DFT results

chalcopyrite silver aluminium selenide, Sn substituting for Al, 1 of 8 replaced by PBE => substitution energy 1.91 eV
GaAl2Sb3 [P3m1], (11-20) surface, 6.5 Å film by WC => electron affinity χ 4.67 eV
InSe [Pnnm], Cd substituting for In, 1 in 16 by PBEsol => unit-cell parameter a 4.359 Å, lattice parameter b 11.19 Å, cell parameter along the c axis 4.095 Å, average bond length at the dopant site (4 nearest neighbors) 2.734 Å, change in cell volume per atom -2.101 %
rhombohedral NaNCO(11-20) [R3m], thickness t = 6.9 Å by PBEsol (remark: doubtful: it includes the strain energy of another functional's geometry) => specific surface energy 0.21 J/m^2